When Ta3W2Nb3 (Imm2) (at 4 GPa) is calculated with r2SCAN meta-GGA, the lattice parameter a is 3.233 Å, the b is 4.622 Å, the unit-cell edge length c is 18.32 Å, the ρ is 14.43 g/cm3, the mean nearest-neighbour distance is 2.779 Å and the minimum distance from Ta to its nearest neighbors is 2.803 Å.
When the Mo-Ni compound MoNi3 (Pm-3n, cubic) is calculated with DFT (PBEsol), the minimum optical phonon frequency ω_min at the Γ point (imaginary modes negative) is 106.3 1/cm.
We ran HSE06 hybrid DFT on K2TeF2Cl4 (I4/mmm) (remark: doubtful: two programs disagree under PBEsol) and found that its unit-cell edge length c is 9.187 Å and its mean bond length between the Te site and its 2 nearest neighbours is 2.024 Å.
When the Ti-Co compound Ti2Co7 (Fmmm, orthorhombic) is calculated with SevenNet-l3i5 (machine-learned potential) (remark: without LO-TO splitting), the maximum zone-center phonon frequency (no LO-TO splitting) is 376 1/cm.